Simulation summary

β-Si<sub>3</sub>N<sub>4</sub>(0001) termination carrying 6.0 NH<sub>2</sub> + 6.0 NH per nm², C atom (in C4H12N2Si; bonded to 3 H and N; one of 4 alike) of the adsorbed product of the step N-SiH(NMe2)2* + H → N-Si(NMe2)2* + H2 (earlier: SiH(NMe2)3 binds at N-H and loses NMe2 as HNMe2), adsorption density 0.67 nm⁻² by HSE06 ΔSCF on r2SCAN+rVV10 geometries (remark: its lab check passed, but had no case like this; the product may have lower forms) → core-level C 1s binding energy (from the vacuum level of the adsorbate-free surface, calibrated to one measured line) 290.00 eV
Pd [Fm-3m, #225], pure shear stress on the (111) plane in the [-1-12] direction by RPBE (remark: not checked against measurements; in r2SCAN an instability sets in before the peak) → engineering shear strain at the peak stress 28 %